Computed values

## AgAlScZn (space group F-43m, no. 216)
r2SCAN results
remark: without LO-TO splitting
highest zone-center phonon: 243 cm⁻¹

## AgGaSeTe (space group Cc, no. 9), under 3 GPa
HSE06 results
theoretical band gap: 1.4 eV

## MoScV₄ (space group F-43m, no. 216)
MS2 results
remark: doubtful: the average over energy may be far from the value at the Fermi level itself, and can even change the other way
density of states within about 0.2 eV of the Fermi level: 1.928 states/eV per atom

## TiPtAu2 (space group Cmcm)
SOGGA11 results
volume: 16 Å³ per atom

## Ag₂AlCu (space group P4mm, no. 99)
r2SCAN+rVV10 results
volume: 15 Å³ per atom

## MoN₂Ta (space group Pmma, no. 51)
r2SCAN results
density of states within about 0.2 eV of the Fermi level: 0.430 states/eV per atom

## Ni2PtAg3Bi6 (space group R-3), +0.5% biaxial strain in the (0001) plane
PET-OMAD-S (machine-learned potential) results
volume: 23 Å³ per atom

## Ag₄Cl₂CuN (space group Immm, no. 71)
r2SCAN results
lowest optical phonon at the zone centre (negative if imaginary): -47.76 cm⁻¹